Computed values

formula; space group; method; magnetic moment [μB per atom]
rhombohedral KCo2RhCl8; R-3; r2SCAN+U+rVV10; 0.50
FeCo2; P-1; r2SCAN; 2.21
tetragonal MoMn2Pt9; P4/mmm; r2SCAN; 0.88
monoclinic Ba4PdTeI2; P2/m; r2SCAN+rVV10; 0.20
monoclinic NaOsBr6; C2/c; r2SCAN+rVV10; 0.00
tetragonal Pd2VO6; P42/mnm; r2SCAN; 0.00
triclinic RhPd7Cu4; P-1; r2SCAN; 0.15
hexagonal BaSr5; P-62m; r2SCAN; 0.01
monoclinic LuB12H12; C2/c; r2SCAN; 0.00
monoclinic Cs3Ba2NpO6; C2/m; r2SCAN; 0.17
K2SrOsO5; Immm; r2SCAN; 0.00
orthorhombic K2CoO3; Cmcm; r2SCAN+U; 0.00
tetragonal Cr5P4; I4/m; r2SCAN; 0.00
SrTi2Sb2O; P4/mmm; r2SCAN; 0.00
Ca5Y; P2/m; r2SCAN; 0.00
trigonal CeYGa2Br2; P3m1; r2SCAN+rVV10; 0.00
tetragonal RhPt6Zn; P4/mmm; r2SCAN; 0.27
monoclinic BaFePoO6; C2; r2SCAN+U; 0.44
rhombohedral InTi4Te8; R3m; r2SCAN+rVV10; 0.00
Cs2SrZn3F12; R-3m; r2SCAN; 0.11
KMnUS3; Cmcm; r2SCAN; 0.33
orthorhombic CePu2H8; Immm; r2SCAN; 0.00
orthorhombic RbBa2USe5; Immm; r2SCAN+rVV10; 0.00
TlCr2PaO8; C2/m; r2SCAN; 0.17